DFT results

Task: estimate the r²SCAN+rVV10 result for α-In2Se3-type monolayer In2SeTe2 (Te-In-Se-In-Te, bottom to top) (lowest-energy structure from a 3×1 supercell search, polar-phase lattice, space group C2) (remark: not checked against measurements; only roughly relaxed, and may have returned to the polar or another known form).
Answer: energy relative to the polar phase 49.00 meV per 5-atom cell, magnitude of the electrostatic potential step across it 0.02 V and thickness from atomic positions (z_max − z_min) 7.36 Å